With DFT-PBEsol, we obtain for Hf2ZrTiN4 (space group P2/m) (-1.5% biaxial strain in the (001) plane) a longest distance from Ti to its first shell of neighbours of 2.191 Å and a strain normal to the (001) plane of 1.290 %.
Calculations on hafnium titanate (space group P2_1, no. 4) (uniaxially strained by -1% along [100]) with DFT-PBE yield a longest distance from Ti to its first shell of neighbours of 2.242 Å and a mean transverse strain of 0.237 %.
Calculations on Ti2NbHf3C6 (space group C2/m, no. 12) ((001) biaxial strain, ε = +1%) with DFT-PBE yield a longest distance from Ti to its first shell of neighbours of 2.254 Å and a strain normal to the (001) plane of -0.531 %.
With DFT-PBEsol, we obtain for TiZr2N3 (space group P2_1/m, no. 11) ((010) biaxial strain, ε = -1%) a longest distance from Ti to its first shell of neighbours of 2.183 Å and a strain normal to the (010) plane of 0.685 %.
Calculations on Ti2TaZrSi4 (space group Cmmm, no. 65) with DFT-PBEsol yield a longest distance from Ti to its first shell of neighbours of 2.918 Å.
Calculations on Ti3SiSe8 (space group C2/m) (-0.8% biaxial strain in the (100) plane) with DFT-PBEsol yield a longest distance from Ti to its first shell of neighbours of 2.563 Å and a strain normal to the (100) plane of 0.754 %.
With DFT-r2SCAN, we obtain for Ti2WNbO8 (space group Cm, no. 8) ((001) biaxial strain, ε = +0.5%) a longest distance from Ti to its first shell of neighbours of 2.189 Å and a strain normal to the (001) plane of -0.262 %.
With DFT-r2SCAN, we obtain for La3TiAl2O9 (space group Cmmm) a longest distance from Ti to its first shell of neighbours of 1.992 Å.